Calculated properties

Within r2SCAN, F1 Te1 Y1 [P4/nmm] is found to have a calculated band gap of 1.3 eV.
Ag1 Ba1 O9 P3 [P212121] was studied in HSE06, where its calculated band gap equals 5.1 eV.